Computed values

MgZn2Te3 (magnesium zinc telluride) (space group Cmc2_1, #36), temperature: 300 by Boltzmann equation in r²SCAN -> mean lattice thermal conductivity in r2SCAN at 300 K 12.3 W/(m K), lattice thermal conductivity in its worst direction at 300 K by the Boltzmann equation in r2SCAN 10.94 W/(m K), ratio of the best direction's lattice thermal conductivity to the worst's at 300 K by the Boltzmann equation in r2SCAN 1.26, mean width of the phonons, as a share of their frequency, in r2SCAN at 300 K 1.1 %, share of the lattice thermal conductivity that is tunnelling between modes at 300 K by the Boltzmann equation in r2SCAN 1.00 %